FSG (SiOF) with 7 at.% F (modeled as Si36F8O68), reaction Si-F + HCl → Si-Cl + HF of one molecule with one Si-F bond, at one 1.58 Å bond picked as typical, with the attacked Si bonded to F at 1.58, O at 1.60, O at 1.60 and O at 1.62 Å, and the leaving F to 1 Si, with the molecule beside it, before it reacts / r²SCAN+rVV10 (remark: the glass is a bond-switching model) / distance from the attacked Si to the leaving F 1.58 Å / distance from the attacked Si to the molecule's Cl 5.16 Å / distance from the molecule's Cl to the transferred H 1.29 Å / distance from the leaving F to the transferred H 3.97 Å